Simulation summary

Compound, Symmetry, Functional, Result
Mg7Sn, P-6m2, r2SCAN meta-GGA, density of states at the Fermi level with spin-orbit coupling 0.43 per eV per atom
Y2CuGeBi, P6_3/mmc, r2SCAN meta-GGA, density of states at the Fermi level with spin-orbit coupling 0.23 per eV per atom
NaAgTe2Se4, I-42m, r²SCAN+rVV10, density of states at the Fermi level with spin-orbit coupling 0.25 per eV per atom
MgPt2, C2/m, r2SCAN meta-GGA, density of states at the Fermi level with spin-orbit coupling 0.57 per eV per atom; cohesive energy per atom with spin-orbit coupling (SOC) 4.67 eV/atom
La6GeBi2Te3, C2/m, r²SCAN+rVV10, density of states at the Fermi level with spin-orbit coupling 0.39 per eV per atom
Nd3Au6Sn5, Pmmn, r2SCAN meta-GGA, density of states at the Fermi level with spin-orbit coupling 0.35 per eV per atom
NiIr3O6, P2/m, r²SCAN+U, density of states at the Fermi level with spin-orbit coupling 0.38 per eV per atom
AgBi, P6_3/mmc, r²SCAN+rVV10, density of states at the Fermi level with spin-orbit coupling 0.46 per eV per atom
half-Heusler MgAuSn, -, r2SCAN meta-GGA, density of states at the Fermi level with spin-orbit coupling 0.32 per eV per atom
Y3HfFe8, R3m, r2SCAN meta-GGA, density of states at the Fermi level with spin-orbit coupling 0.58 per eV per atom; cohesive energy per atom with spin-orbit coupling (SOC) 4.61 eV/atom
Ta6V7, R-3m, r2SCAN meta-GGA, density of states at the Fermi level with spin-orbit coupling 0.97 per eV per atom; cohesive energy per atom with spin-orbit coupling (SOC) 6.06 eV/atom
FeIr6Ga5, Immm, r2SCAN meta-GGA, density of states at the Fermi level with spin-orbit coupling 0.31 per eV per atom
Ta5VW6, Immm, r2SCAN meta-GGA, density of states at the Fermi level with spin-orbit coupling 0.80 per eV per atom; cohesive energy per atom with spin-orbit coupling (SOC) 7.38 eV/atom
Co2IrSi, F-43m, r2SCAN meta-GGA, density of states at the Fermi level with spin-orbit coupling 0.54 per eV per atom; cohesive energy per atom with spin-orbit coupling (SOC) 5.35 eV/atom
YbPuSi2O7, C2, r2SCAN meta-GGA, density of states at the Fermi level with spin-orbit coupling 0.92 per eV per atom
Ba4IrAuBr2, P2/m, r²SCAN+rVV10, density of states at the Fermi level with spin-orbit coupling 0.70 per eV per atom
Zr11Os4, Fm-3m, r2SCAN meta-GGA, density of states at the Fermi level with spin-orbit coupling 0.83 per eV per atom; cohesive energy per atom with spin-orbit coupling (SOC) 6.50 eV/atom
La4MnSn8, Pmm2, r2SCAN meta-GGA, density of states at the Fermi level with spin-orbit coupling 0.39 per eV per atom
KAg2SnCl8, P-1, r²SCAN+rVV10, density of states at the Fermi level with spin-orbit coupling 0.15 per eV per atom
CaTi2Sb2O, P4/mmm, r2SCAN meta-GGA, density of states at the Fermi level with spin-orbit coupling 0.18 per eV per atom
NiRh6Ir, P4/mmm, r2SCAN meta-GGA, density of states at the Fermi level with spin-orbit coupling 1.08 per eV per atom; cohesive energy per atom with spin-orbit coupling (SOC) 5.31 eV/atom
NbPtSi, Pnma, r2SCAN meta-GGA, density of states at the Fermi level with spin-orbit coupling 0.49 per eV per atom; cohesive energy per atom with spin-orbit coupling (SOC) 6.24 eV/atom
Ca2Au4ZnSi3, P-4m2, r2SCAN meta-GGA, density of states at the Fermi level with spin-orbit coupling 0.37 per eV per atom
ThV2Si2C, P4/mmm, r2SCAN meta-GGA, density of states at the Fermi level with spin-orbit coupling 0.54 per eV per atom
MnAu3, Pmmn, r2SCAN meta-GGA, density of states at the Fermi level with spin-orbit coupling 0.37 per eV per atom
Sc5HfIr6, Immm, r2SCAN meta-GGA, density of states at the Fermi level with spin-orbit coupling 0.53 per eV per atom; cohesive energy per atom with spin-orbit coupling (SOC) 6.45 eV/atom
HfTi2Ni3PdAs4, Pm, r2SCAN meta-GGA, density of states at the Fermi level with spin-orbit coupling 0.21 per eV per atom
PtCuAu, Cmcm, r2SCAN meta-GGA, density of states at the Fermi level with spin-orbit coupling 0.47 per eV per atom
Mg2Au3, Fdd2, r2SCAN meta-GGA, density of states at the Fermi level with spin-orbit coupling 0.27 per eV per atom
Zr5CuSn3, P6_3/mcm, r2SCAN meta-GGA, density of states at the Fermi level with spin-orbit coupling 0.75 per eV per atom
ScZrAu2Ga2, P-6m2, r2SCAN meta-GGA, density of states at the Fermi level with spin-orbit coupling 0.59 per eV per atom
CaYAu4Zn2, P4/mmm, r2SCAN meta-GGA, density of states at the Fermi level with spin-orbit coupling 0.40 per eV per atom